According to DFT (PBEsol), CdAgScTe3 in P1 (remark: doubtful) has a mean electronic dielectric constant ε∞ of 8.922 and a mean long-wavelength refractive index of 2.987. At the N12 level, titanium orthosilicate in Cmmm (remark: doubtful) shows a mean electronic dielectric constant ε∞ of 5.684 and a mean long-wavelength refractive index of 2.384. According to r2SCAN+D3(BJ)-ATM, Cs2SiS3 in C2/m has a mean electronic dielectric constant ε∞ of 3.271 and a mean long-wavelength refractive index of 1.808. According to DFT (PBEsol), HgZn3S3Se in R3m (remark: doubtful) has a mean electronic dielectric constant ε∞ of 7.456, an average κL at 300 K of 4.318 W/m·K, a lattice contribution to the thermal conductivity normal to the c axis at 300 K of 4.147 W/m·K, a lattice thermal conductivity in the c direction at 300 K of 4.662 W/m·K, an isotropic average of the lattice thermal conductivity tensor at 300 K in the absence of isotopic disorder of 4.453 W/m·K and a mean long-wavelength refractive index of 2.731. At the DFT (r2SCAN) level, In4SiGe3O14 in R-3m shows a mean electronic dielectric constant ε∞ of 4.191, a mean long-wavelength refractive index of 2.047 and an optical anisotropy Δn (ne − no) of 0.021. At the DFT (r2SCAN) level, BaZrN2 in I-42d shows a mean electronic dielectric constant ε∞ of 6.223, a mean long-wavelength refractive index of 2.495 and an optical anisotropy Δn (ne − no) of -0.126. According to DFT (r2SCAN), BeZn2STeSe in C2 has a mean electronic dielectric constant ε∞ of 6.413 and a mean long-wavelength refractive index of 2.532. According to DFT (PBEsol), Na3TaSe4 in I-42m (at 1.5 GPa) has a mean electronic dielectric constant ε∞ of 4.040, a mean long-wavelength refractive index of 2.010 and an optical anisotropy Δn (ne − no) of -0.018. At the DFT (r2SCAN) level, Pb2Sb2O4BrCl in Amm2 shows a mean electronic dielectric constant ε∞ of 5.364 and a mean long-wavelength refractive index of 2.316. According to DFT (r2SCAN), Rb2NbSeBr3Cl2 in Fmm2 has a mean electronic dielectric constant ε∞ of 3.626 and a mean long-wavelength refractive index of 1.904. According to DFT (r2SCAN), Ba2Mg2Te3Se in Pm has a mean electronic dielectric constant ε∞ of 6.442 and a mean long-wavelength refractive index of 2.538. According to GAM, Ba3Y4O9 in R3 has a mean electronic dielectric constant ε∞ of 4.082, a mean long-wavelength refractive index of 2.020 and an optical anisotropy Δn (ne − no) of 0.020. At the DFT (PBEsol) level, ordered Na1.25Li0.75O in P-43m shows a mean electronic dielectric constant ε∞ of 3.096, a mean long-wavelength refractive index of 1.760 and an optical anisotropy Δn (ne − no) of 0.000. At the DFT (PBEsol) level, PbZnSSe in P63mc shows a mean electronic dielectric constant ε∞ of 8.191 and a mean long-wavelength refractive index of 2.862. According to DFT (PBEsol), Li3Au3HF5 in Cm (remark: doubtful) has a mean electronic dielectric constant ε∞ of 8.717 and a mean long-wavelength refractive index of 2.952. According to DFT (PBEsol), Ag2InGaO4 in R-3m (1 + 1 superlattice) (remark: doubtful) has a mean electronic dielectric constant ε∞ of 6.082, an average κL at 300 K of 12.19 W/m·K, a lattice contribution to the thermal conductivity normal to the c axis at 300 K of 11.83 W/m·K, a lattice thermal conductivity in the c direction at 300 K of 12.92 W/m·K, an isotropic average of the lattice thermal conductivity tensor at 300 K in the absence of isotopic disorder of 12.29 W/m·K and a mean long-wavelength refractive index of 2.466. According to DFT (PBEsol), MgZn2CdS3Se in Cm has a mean electronic dielectric constant ε∞ of 5.925 and a mean long-wavelength refractive index of 2.434. According to DFT (r2SCAN), Li2Ga2SeS3 in C2 has a mean electronic dielectric constant ε∞ of 4.769 and a mean long-wavelength refractive index of 2.184. At the DFT (r2SCAN) level, BeCdSe2 in C2 shows a mean electronic dielectric constant ε∞ of 6.138 and a mean long-wavelength refractive index of 2.478. At the LDA+U level, Na3MoO3F3 in R3 (-4.5% biaxial strain in the (0001) plane) shows a mean electronic dielectric constant ε∞ of 2.612, a mean long-wavelength refractive index of 1.616 and an optical anisotropy Δn (ne − no) of -0.097. According to DFT (r2SCAN), RbIBr2 in P63/mmc has a mean electronic dielectric constant ε∞ of 2.657, a mean long-wavelength refractive index of 1.630 and an optical anisotropy Δn (ne − no) of 0.558. According to DFT (r2SCAN), SrMgTi2O6 in Fm-3m has a mean electronic dielectric constant ε∞ of 5.615, a mean long-wavelength refractive index of 2.370 and an optical anisotropy Δn (ne − no) of 0.000. According to DFT (PBEsol), Ca3NbN3 in Cmcm (remark: doubtful) has a mean electronic dielectric constant ε∞ of 10.92 and a mean long-wavelength refractive index of 3.304. According to r2SCAN+D3(BJ), BNbO4 in F-43m (+1% biaxial strain in the (001) plane) has a mean electronic dielectric constant ε∞ of 2.698, a mean long-wavelength refractive index of 1.643 and an optical anisotropy Δn (ne − no) of -0.017. According to DFT (PBEsol), InGaO3 in Pcca (remark: doubtful) has a mean electronic dielectric constant ε∞ of 4.825 and a mean long-wavelength refractive index of 2.197. At the DFT (r2SCAN) level, ZnAl2Se3Te in P1 shows a mean electronic dielectric constant ε∞ of 6.058 and a mean long-wavelength refractive index of 2.461. At the r2SCAN+D3(BJ)-ATM level, ordered LiTe0.75S0.25 in P1 (remark: doubtful) shows a mean electronic dielectric constant ε∞ of 9.370 and a mean long-wavelength refractive index of 3.061. According to DFT (PBEsol), silver metaphosphate in C2/m (remark: doubtful) has a mean electronic dielectric constant ε∞ of 4.548 and a mean long-wavelength refractive index of 2.133. According to r2SCAN+D4, Mg2Zn3Se4Te in Imm2 has a mean electronic dielectric constant ε∞ of 5.683 and a mean long-wavelength refractive index of 2.384. According to DFT (r2SCAN), Au2AsPS8 in C2 (remark: doubtful) has a mean electronic dielectric constant ε∞ of 7.700 and a mean long-wavelength refractive index of 2.775. According to r2SCAN+D3(BJ)-ATM, YIn5O9 in Cm has a mean electronic dielectric constant ε∞ of 4.613 and a mean long-wavelength refractive index of 2.148. At the EV93 level, Mg4SSe2Te in P-4m2 (-1.6% uniaxial strain along [110]) shows a mean electronic dielectric constant ε∞ of 4.382 and a mean long-wavelength refractive index of 2.093.